Formula	System	Functional	Remark	Result
bare Cu(100)	ordered monolayer of the thiol C12H23F3S (R-SH → RS* + ½ H2, R = 12,12,12-trifluorododecyl), 4.51 molecules per nm², 2 per cell	BEEF-vdW on rev-vdW-DF2 geometries	this kind of calculation missed its lab check; without the metal adatoms that real thiolates bind; such changes were mostly too negative	work-function modification Δϕ due to the coating 0.43 eV
unmodified HfO₂(-111) in the monoclinic phase	ordered monolayer of the sulfonic acid C6H6O3S (R-SO3H → RSO3* + H*, R = phenyl, H* on a surface anion), surface density 4.58 molecules per nm², 2 in each cell	optB88-vdW on rev-vdW-DF2 geometries	this kind of calculation missed its lab check; such changes were mostly too negative	surface-dipole contribution to the work function change on coating (vacuum-level step, no band bending) -1.64 eV
pristine (110) facet of Mo	ordered monolayer of the carboxylic acid C19H38O2 (R-COOH → RCOO* + ½ H2, R = octadecyl), surface density 4.77 molecules per nm², 1 in each cell	optB88-vdW on rev-vdW-DF2 geometries	this kind of calculation missed its lab check; such changes were mostly too negative; noisy by about 0.05 eV; a carboxylate has bent over, and binds through its carbon too	work-function modification Δϕ due to the coating -0.83 eV
hydroxylated α-Al2O3(0001), with 15.3 bridging OH per nm²	ordered monolayer of the silanetriol C12H28O3Si (O-H* + R-Si(OH)3 → O-Si(OH)2R* + H2O, R = dodecyl), 5.11 molecules per nm², 1 per cell	optB88-vdW on rev-vdW-DF2 geometries	this kind of calculation missed its lab check; such changes were mostly too negative; the silanes aren't cross-linked	surface-dipole contribution to the work function change on coating (vacuum-level step, no band bending) 1.00 eV
uncoated TiN(100) substrate	ordered monolayer of the amine C18H39N (R-NH2 → RNH2*, R = octadecyl), surface density 3.74 molecules per nm², 1 in each cell	BEEF-vdW on rev-vdW-DF2 geometries	this kind of calculation missed its lab check; such changes were mostly too negative	work-function modification Δϕ due to the coating -1.47 eV
(101)-oriented α-cristobalite SiO₂ with 4.9 × 10¹⁴ single ≡Si-OH groups per cm²	ordered monolayer of the aminosilane C16H21NSi (O-H* + R-SiMe2(NMe2) → O-SiMe2R* + HNMe2, R = biphenyl-4-yl), surface density 2.45 molecules per nm², 2 in each cell	rev-vdW-DF2	this kind of calculation missed its lab check; such changes were mostly too negative	surface-dipole contribution to the work function change on coating (vacuum-level step, no band bending) -0.69 eV